crystal	symmetry	case	method	remark	result
ZnCd₂MgS₃Te	Pm	-	LDA	-	compression modulus 65 GPa
Ru₂Sr₃LiO₉	P3̄	neutral Hᵢ, 45-atom cell	PBEsol	-	electronic density of states near the Fermi level (within about 0.4 eV) 0.545 states/eV per atom
Bi₂La₈As₃PTe₂	C2/m	-	r²SCAN	-	V/N 32 Å3/atom
Al₂AgAu₂Mg	P3̄m1	(112̄0) surface, 9.0 Å film	N12	doubtful	electronic density of states near the Fermi level (within about 0.2 eV) 0.385 states/eV per atom
ScBi2AlO6	P21/c	(010) surface, 8.4 Å film	r²SCAN	-	ionization potential 5.6 eV
Ca3Mg6Sb2PAs3	P31m	-	HSE06	-	density ρ 3.430 g/cc; average nearest-neighbor distance 2.740 Å; lattice parameter along the a axis 7.684 Å; unit-cell parameter c 7.245 Å; average distance from P to its 4 nearest neighbors 2.596 Å; average distance from Sb to its 4 nearest neighbors 2.821 Å
CdPbBr₂I₂	C2/m	-	PET-MAD-S 1.6+D3(BJ) (machine-learned potential)	-	compression modulus 15 GPa
Ag₄Au₄Pt	I4/mmm	(100) surface, 8.5 Å film	EAM (force field)	-	surface energy γ 1.1 J m⁻²
Zr3GaN	Cmcm	(110) surface, 9.7 Å film	HSE06	-	work function Φ 3.2 eV
GaIn₃P₂As₂	P4̄m2	neutral V_As (site 3 of 3), 32-atom cell	r²SCAN	-	average outward displacement of the defect's nearest neighbors -0.203 Å; max. displacement of host atoms 0.916 Å
BiTlNaCs	R3m	neutral Naᵢ, 32-atom cell	HSE06	-	calculated maximum bandgap in the neighbourhood of the Fermi energy 0.704 eV; calculated energy gap between occupied and unoccupied states 0.000 eV
Zn₂AuPd₆	-	(010)-oriented film, about 11 Å thick ({001} on the underlying tetragonal axes), with Cu for the outermost Pd	HSE06	-	work function Φ 4.2 eV
Au₃NiKC₆N₆	P312	neutral V_C, 34-atom cell, from the pure elements	vdW-DF2	doubtful: it includes the strain energy of another functional's geometry	E_f 3.2 eV
PbSn2Te3	Immm	(100) surface, 11.2 Å film	PBEsol	doubtful	work function Φ 4.3 eV
Fe3Al2	Fdd2	(010) surface, 12.3 Å film	MEAM (force field)	doubtful: the cells may differ in a second way, such as a distortion that only some of them made, so their differences needn't come from the stated change	surface energy γ 1.9 J m⁻²
MoTaN	P4/nmm	Ca_Ta, 1 in 8	WC	doubtful: it includes the strain energy of another functional's geometry	substitution energy E_sub 0.3 eV
LaVO4	P21/c	Er substituting for V, 1 in 4	TASK	-	net magnetic moment of the simulation cell (spin only) 5 μ_B; max. atomic spin moment m_s 3.034 μ_B
Ag2SiSe3	P21/c	(010) surface, 3.4 Å film	PET-OMat-S (machine-learned potential)	-	surface energy γ 0.2 J m⁻²
K2Al2SeSTe2	C2	-	HSE06	-	density ρ 3.228 g/cc; average nearest-neighbor distance 2.612 Å; lattice parameter along the a axis 11.75 Å; b-axis length 7.538 Å; unit-cell parameter c 7.113 Å; β (conventional cell) 125.5 °
Zn₂CdS₂Te	P3m1	(112̄0) surface, 10.2 Å film	Stillinger-Weber (force field)	-	surface energy γ 0.8 J m⁻²
ZnHg₂Cd₂S₅	Cm	-	Stillinger-Weber (force field)	-	minimum optical phonon frequency ω_min at the Γ point (imaginary modes negative) 59.95 cm⁻¹
B20 NiSi	P2₁3	Co_Ni, 6.25% Co	r2SCAN+rVV10	-	electronic density of states near the Fermi level (within about 0.4 eV) 0.316 states/eV per atom
IrTiSc	Pnma	(100) surface, 9.7 Å film	HSE06	doubtful: it includes the strain energy of another functional's geometry	surface energy γ 1.9 J m⁻²
ScNi5Ga7	Imm2	-	SevenNet-0 (machine-learned potential)	-	compression modulus 125 GPa